Simulation summary

According to harmonic transition-state theory on r2SCAN+rVV10//rev-vdW-DF2, MoOBr4(a) → MoOBr3(a) + Br(a) on the Si-terminated (112) face of the tetragonal polymorph of MoSi2 (remark: the same calculation in rev-vdW-DF2 missed its lab check on barriers; the surface itself rearranges; further bonds break past the saddle) has a log10(k_1/s⁻¹), forward step, T = 200 °C of 11.1, a log10(k_1/s⁻¹), forward step, T = 300 °C of 11.4 and a log10(k_1/s⁻¹), forward step, T = 400 °C of 11.6.

At the harmonic transition-state theory on optB88-vdW//rev-vdW-DF2 level, the reaction Rh(CH3C(O)CHC(CH2)O)(cod)* → Rh(cod)* + CH3C(O)CHC(CH2)O* on Rh(211) (cod: 1,5-cyclooctadiene) (remark: the same calculation in rev-vdW-DF2 missed its lab check on barriers) shows a log10(k_1/s⁻¹), forward step, T = 200 °C of 5.6, a log10(k_1/s⁻¹), forward step, T = 300 °C of 6.9, a log10(k_1/s⁻¹), forward step, T = 400 °C of 7.8 and a log10 of the backward rate constant in site⁻¹ s⁻¹ at 300 °C and unit coverages of 2.0.

At the harmonic transition-state theory on r2SCAN+rVV10//rev-vdW-DF2 level, the Al(CH2CHCH2)(C2H5)2* fragmentation step giving Al(C2H5)2* + CH2CHCH2* on a CoAl(110) slab with an Al/Co mixed termination (remark: the same calculation in rev-vdW-DF2 missed its lab check on barriers; a bond is so stretched that an adsorbate may be little more than its pieces; the saddle has no imaginary mode on a rigid slab; the slab's lower magnetic state isn't used) shows a log10(k_1/s⁻¹), forward step, T = 200 °C of 11.7, a log10(k_1/s⁻¹), forward step, T = 300 °C of 11.9 and a log10(k_1/s⁻¹), forward step, T = 400 °C of 12.0.

At the harmonic transition-state theory on rev-vdW-DF2 level, NiO_ads → Ni_ads + O_ads on the (111) surface of nickel (remark: this method missed its lab check on barriers; the saddle has no imaginary mode on a rigid slab) shows a log10(k_1/s⁻¹), forward step, T = 200 °C of 11.3, a log10(k_1/s⁻¹), forward step, T = 300 °C of 11.5, a log10(k_1/s⁻¹), forward step, T = 400 °C of 11.6 and a log10 of the backward rate constant in site⁻¹ s⁻¹ at 300 °C and unit coverages of 10.5.

At the harmonic transition-state theory on optB88-vdW//rev-vdW-DF2 level, the reaction Ir(CH2CHCH2)* → Ir* + CH2CHCH2* on Ir(211) (remark: the same calculation in rev-vdW-DF2 missed its lab check on barriers) shows a log10(k_1/s⁻¹), forward step, T = 200 °C of 1.8, a log10(k_1/s⁻¹), forward step, T = 300 °C of 3.7, a log10(k_1/s⁻¹), forward step, T = 400 °C of 5.0 and a log10 of the backward rate constant in site⁻¹ s⁻¹ at 300 °C and unit coverages of 1.8.

According to harmonic transition-state theory on RPBE//rev-vdW-DF2, CCCHO* + O* → CCCO* + OH* on Ru(10-15) has a lg(k_f/s⁻¹) at 200 °C, site-normalised, unit coverages of -5.4, a lg(k_f/s⁻¹) at 300 °C, site-normalised, unit coverages of -2.1, a lg(k_f/s⁻¹) at 400 °C, site-normalised, unit coverages of 0.2 and a log10 of the backward rate constant in site⁻¹ s⁻¹ at 300 °C and unit coverages of -2.5.

According to harmonic transition-state theory on r2SCAN+rVV10//rev-vdW-DF2, the surface reaction HCHO* → CH2* + O* on the Al-terminated γ-TiAl(110) surface (remark: the same calculation in rev-vdW-DF2 missed its lab check on barriers; a structure isn't fully relaxed; the energy of spin polarization is rev-vdW-DF2's; the slab's lower magnetic state isn't used) has a log10(k_1/s⁻¹), forward step, T = 200 °C of 6.5, a log10(k_1/s⁻¹), forward step, T = 300 °C of 7.8, a log10(k_1/s⁻¹), forward step, T = 400 °C of 8.7, a log10 of the backward rate constant in site⁻¹ s⁻¹ at 300 °C and unit coverages of -9.9 and a common logarithm of the reaction probability per molecule striking the surface from the gas at 300 °C of 0.0.

At the harmonic transition-state theory on rev-vdW-DF2 level, the reaction NiCl2* + SiH3* → NiCl* + SiH3Cl* on Ni/Si-terminated NiSi(111) (remark: this method missed its lab check on barriers; a lower minimum lies just before the saddle; further bonds break past the saddle) shows a lg(k_f/s⁻¹) at 200 °C, site-normalised, unit coverages of 7.3, a lg(k_f/s⁻¹) at 300 °C, site-normalised, unit coverages of 8.5 and a lg(k_f/s⁻¹) at 400 °C, site-normalised, unit coverages of 9.1.

At the harmonic transition-state theory on optB88-vdW//rev-vdW-DF2 level, the reaction CH* → C* + H* on Al-terminated θ-CuAl2(001) (remark: the same calculation in rev-vdW-DF2 missed its lab check on barriers) shows a log10(k_1/s⁻¹), forward step, T = 200 °C of -8.4, a log10(k_1/s⁻¹), forward step, T = 300 °C of -4.6, a log10(k_1/s⁻¹), forward step, T = 400 °C of -1.9 and a log10 of the backward rate constant in site⁻¹ s⁻¹ at 300 °C and unit coverages of 3.5.

According to harmonic transition-state theory on r2SCAN+rVV10//rev-vdW-DF2, the elementary step MoOI4* + * → MoI4* + O* on Mo(321) (remark: the same calculation in rev-vdW-DF2 missed its lab check on barriers; only an estimate, as no saddle converged; further bonds break past the saddle) has a log10(k_1/s⁻¹), forward step, T = 200 °C of 11.3, a log10(k_1/s⁻¹), forward step, T = 300 °C of 11.5, a log10(k_1/s⁻¹), forward step, T = 400 °C of 11.7, a log10 of the backward rate constant in site⁻¹ s⁻¹ at 300 °C and unit coverages of 9.0 and a common logarithm of the reaction probability per molecule striking the surface from the gas at 300 °C of 0.0.

At the harmonic transition-state theory on RPBE//rev-vdW-DF2 level, the reaction cyclo[C(CH2CH3)(SiCl3)CHCHCHCH]* → cyclo[C(CH2CH3)(SiCl2)CHCHCHCH]* + Cl* on Ni-terminated δ-Ni2Si(100) (axes b < a < c) shows a log10(k_1/s⁻¹), forward step, T = 200 °C of 0.9, a log10(k_1/s⁻¹), forward step, T = 300 °C of 2.8, a log10(k_1/s⁻¹), forward step, T = 400 °C of 4.2, a log10 of the backward rate constant in site⁻¹ s⁻¹ at 300 °C and unit coverages of -4.8 and a common logarithm of the reaction probability per molecule striking the surface from the gas at 300 °C of -13.5.

At the harmonic transition-state theory on rev-vdW-DF2 level, the dissociation of adsorbed Ni(PF3) into adsorbed Ni and adsorbed PF3 on the mixed Al/Ni-terminated NiAl(110) surface (remark: this method missed its lab check on barriers; an earlier saddle may be higher; the saddle is mainly another motion than the bond's breaking) shows a log10(k_1/s⁻¹), forward step, T = 200 °C of 3.9, a log10(k_1/s⁻¹), forward step, T = 300 °C of 5.3, a log10(k_1/s⁻¹), forward step, T = 400 °C of 6.4 and a log10 of the backward rate constant in site⁻¹ s⁻¹ at 300 °C and unit coverages of 8.8.

According to harmonic transition-state theory on optB88-vdW//rev-vdW-DF2, the reaction Si2H6* + I* → SiH3SiH2* + HI* on Si-terminated TiSi(210) (axes b < c < a) (remark: the same calculation in rev-vdW-DF2 missed its lab check on barriers; an adsorbate has partly split; the barrier may be far too high, as the path may not begin at the reactant's lowest pose; only an estimate, as no saddle converged) has a lg(k_f/s⁻¹) at 200 °C, site-normalised, unit coverages of -6.0, a lg(k_f/s⁻¹) at 300 °C, site-normalised, unit coverages of -2.4 and a lg(k_f/s⁻¹) at 400 °C, site-normalised, unit coverages of 0.2.

According to harmonic transition-state theory on r2SCAN+rVV10//rev-vdW-DF2, the reaction TaCp(CO)2* → Ta(CO)2* + (Cp)* on Al-terminated Al3Ta(110) (remark: the same calculation in rev-vdW-DF2 missed its lab check on barriers; a much lower path may exist; DFT didn't follow the whole path) has a log10(k_1/s⁻¹), forward step, T = 200 °C of -8.0, a log10(k_1/s⁻¹), forward step, T = 300 °C of -4.0, a log10(k_1/s⁻¹), forward step, T = 400 °C of -1.2 and a log10 of the backward rate constant in site⁻¹ s⁻¹ at 300 °C and unit coverages of 6.4.

At the harmonic transition-state theory on r2SCAN+rVV10//rev-vdW-DF2 level, Co–O bond scission in CoO(Me-amd)* to form Co(Me-amd)* and O* on Co(0001) (Me-amd: N,N'-dimethylacetamidinate) (remark: the same calculation in rev-vdW-DF2 missed its lab check on barriers; its magnetic state may differ from rev-vdW-DF2's) shows a log10(k_1/s⁻¹), forward step, T = 200 °C of 0.1, a log10(k_1/s⁻¹), forward step, T = 300 °C of 2.2, a log10(k_1/s⁻¹), forward step, T = 400 °C of 3.7 and a log10 of the backward rate constant in site⁻¹ s⁻¹ at 300 °C and unit coverages of 5.5.

At the harmonic transition-state theory on RPBE//rev-vdW-DF2 level, bromine transfer from adsorbed TaBr3 to the N-terminated ε-TaN(10-11) surface to form adsorbed TaBr2 shows a log10(k_1/s⁻¹), forward step, T = 200 °C of 10.7, a log10(k_1/s⁻¹), forward step, T = 300 °C of 11.1, a log10(k_1/s⁻¹), forward step, T = 400 °C of 11.3 and a log10 of the backward rate constant in site⁻¹ s⁻¹ at 300 °C and unit coverages of 4.9.

At the harmonic transition-state theory on optB88-vdW//rev-vdW-DF2 level, the reaction Rh(acac)(CO)2* + H* → Rh(CO)2* + Hacac* on Si-terminated MnP-type RhSi(011) (axes b < a < c) (Hacac: acetylacetone (enol), acac: acetylacetonate) (remark: the same calculation in rev-vdW-DF2 missed its lab check on barriers; only an estimate, as no saddle converged) shows a lg(k_f/s⁻¹) at 200 °C, site-normalised, unit coverages of 5.4, a lg(k_f/s⁻¹) at 300 °C, site-normalised, unit coverages of 6.8, a lg(k_f/s⁻¹) at 400 °C, site-normalised, unit coverages of 7.8 and a log10 of the backward rate constant in site⁻¹ s⁻¹ at 300 °C and unit coverages of 4.1.

At the harmonic transition-state theory on rev-vdW-DF2 level, the reaction SiClCH3* → SiCH3* + Cl* on Si-terminated ZrSi2(021) (axes c < a < b) (remark: this method missed its lab check on barriers) shows a log10(k_1/s⁻¹), forward step, T = 200 °C of 9.5, a log10(k_1/s⁻¹), forward step, T = 300 °C of 10.1, a log10(k_1/s⁻¹), forward step, T = 400 °C of 10.5 and a log10 of the backward rate constant in site⁻¹ s⁻¹ at 300 °C and unit coverages of 3.4.

According to harmonic transition-state theory on rev-vdW-DF2, the Ti(HCl)(NH)Cl3* fragmentation step giving Ti(NH)Cl3* + HCl* on a TiN(100) slab with an N/Ti mixed termination (remark: this method missed its lab check on barriers; freeing the products takes more than this barrier; only an estimate, as no saddle converged; a reactant or product has no intact minimum) has a log10(k_1/s⁻¹), forward step, T = 200 °C of 10.9, a log10(k_1/s⁻¹), forward step, T = 300 °C of 11.1 and a log10(k_1/s⁻¹), forward step, T = 400 °C of 11.3.

At the harmonic transition-state theory on optB88-vdW//rev-vdW-DF2 level, the reaction Al(C2H5)(Cp)* → Al(Cp)* + C2H5* on Al/Sc-terminated Al3Sc(111) (remark: the same calculation in rev-vdW-DF2 missed its lab check on barriers) shows a log10(k_1/s⁻¹), forward step, T = 200 °C of 5.1, a log10(k_1/s⁻¹), forward step, T = 300 °C of 6.3, a log10(k_1/s⁻¹), forward step, T = 400 °C of 7.2 and a log10 of the backward rate constant in site⁻¹ s⁻¹ at 300 °C and unit coverages of 7.0.

According to harmonic transition-state theory on rev-vdW-DF2, transfer of one Cl atom from adsorbed cyclo[CH(SiCl)CHCHCHCH] to the surface, giving cyclo[CH(Si)CHCHCHCH]*, on the silicon-terminated (110) facet of Mo3Si (remark: this method missed its lab check on barriers) has a log10(k_1/s⁻¹), forward step, T = 200 °C of 7.0, a log10(k_1/s⁻¹), forward step, T = 300 °C of 8.3, a log10(k_1/s⁻¹), forward step, T = 400 °C of 9.2 and a log10 of the backward rate constant in site⁻¹ s⁻¹ at 300 °C and unit coverages of 10.4.

At the harmonic transition-state theory on r2SCAN+rVV10//rev-vdW-DF2 level, the reaction SiHF3* → SiHF2* + F* on W(110) (remark: the same calculation in rev-vdW-DF2 missed its lab check on barriers; it probably has a faster way to split; the saddle is mainly another motion than the bond's breaking) shows a log10(k_1/s⁻¹), forward step, T = 200 °C of 10.0, a log10(k_1/s⁻¹), forward step, T = 300 °C of 10.3, a log10(k_1/s⁻¹), forward step, T = 400 °C of 10.5, a log10 of the backward rate constant in site⁻¹ s⁻¹ at 300 °C and unit coverages of -1.8 and a common logarithm of the reaction probability per molecule striking the surface from the gas at 300 °C of -2.3.

At the harmonic transition-state theory on rev-vdW-DF2 level, the reaction SiCl4* → SiCl3* + Cl* on Si-terminated C49-TiSi2(021) (axes a < c < b) (remark: this method missed its lab check on barriers; DFT didn't follow the whole path) shows a log10(k_1/s⁻¹), forward step, T = 200 °C of 6.8, a log10(k_1/s⁻¹), forward step, T = 300 °C of 7.8, a log10(k_1/s⁻¹), forward step, T = 400 °C of 8.4, a log10 of the backward rate constant in site⁻¹ s⁻¹ at 300 °C and unit coverages of -2.6 and a common logarithm of the reaction probability per molecule striking the surface from the gas at 300 °C of -5.2.

According to harmonic transition-state theory on optB88-vdW//rev-vdW-DF2, splitting of adsorbed cyclo[CH(SiCl)CHCHCHCH] into adsorbed Cp and adsorbed SiCl on the Si-terminated (10-12) facet of NbSi2 (remark: the same calculation in rev-vdW-DF2 missed its lab check on barriers; the barrier may be too low, as DFT didn't follow the whole path) has a log10(k_1/s⁻¹), forward step, T = 200 °C of 8.7, a log10(k_1/s⁻¹), forward step, T = 300 °C of 9.6, a log10(k_1/s⁻¹), forward step, T = 400 °C of 10.3 and a log10 of the backward rate constant in site⁻¹ s⁻¹ at 300 °C and unit coverages of 6.0.

According to harmonic transition-state theory on rev-vdW-DF2, CH3OH* dissociation to CH3O* + H* on Si-terminated IrSi(011) (cell axes ordered b < a < c) (remark: this method missed its lab check on barriers) has a log10(k_1/s⁻¹), forward step, T = 200 °C of 12.0, a log10(k_1/s⁻¹), forward step, T = 300 °C of 12.1, a log10(k_1/s⁻¹), forward step, T = 400 °C of 12.2, a log10 of the backward rate constant in site⁻¹ s⁻¹ at 300 °C and unit coverages of 4.2 and a common logarithm of the reaction probability per molecule striking the surface from the gas at 300 °C of 0.0.

At the harmonic transition-state theory on rev-vdW-DF2 level, transfer of one H atom from adsorbed cyclo[C(CCH3)CHCHCHCH] to the surface, giving cyclo[C(CCH3)CCHCHCH]*, on the silicon-terminated (111) facet of CoSi2 (remark: this method missed its lab check on barriers) shows a log10(k_1/s⁻¹), forward step, T = 200 °C of 9.2, a log10(k_1/s⁻¹), forward step, T = 300 °C of 9.9, a log10(k_1/s⁻¹), forward step, T = 400 °C of 10.5 and a log10 of the backward rate constant in site⁻¹ s⁻¹ at 300 °C and unit coverages of 8.5.

At the harmonic transition-state theory on r2SCAN+rVV10//rev-vdW-DF2 level, CH3CCH* → CH3CC* + H* on Al/Ir-terminated IrAl(110) (remark: the same calculation in rev-vdW-DF2 missed its lab check on barriers) shows a log10(k_1/s⁻¹), forward step, T = 200 °C of -1.3, a log10(k_1/s⁻¹), forward step, T = 300 °C of 1.5, a log10(k_1/s⁻¹), forward step, T = 400 °C of 3.4, a log10 of the backward rate constant in site⁻¹ s⁻¹ at 300 °C and unit coverages of 3.7 and a common logarithm of the reaction probability per molecule striking the surface from the gas at 300 °C of 0.0.

According to harmonic transition-state theory on rev-vdW-DF2, the reaction Ti(N(CH3)2)2Cl2* + H* → Ti(N(CH3)2)2Cl* + HCl* on Al-terminated Al3Ti(110) (remark: this method missed its lab check on barriers) has a lg(k_f/s⁻¹) at 200 °C, site-normalised, unit coverages of -6.1, a lg(k_f/s⁻¹) at 300 °C, site-normalised, unit coverages of -2.7, a lg(k_f/s⁻¹) at 400 °C, site-normalised, unit coverages of -0.3 and a log10 of the backward rate constant in site⁻¹ s⁻¹ at 300 °C and unit coverages of 6.7.

At the harmonic transition-state theory on RPBE//rev-vdW-DF2 level, the elementary step CH2CO* + * → CH2C* + O* on Pt(111) shows a log10(k_1/s⁻¹), forward step, T = 200 °C of -14.4, a log10(k_1/s⁻¹), forward step, T = 300 °C of -9.7, a log10(k_1/s⁻¹), forward step, T = 400 °C of -6.5, a log10 of the backward rate constant in site⁻¹ s⁻¹ at 300 °C and unit coverages of 0.3 and a common logarithm of the reaction probability per molecule striking the surface from the gas at 300 °C of -18.2.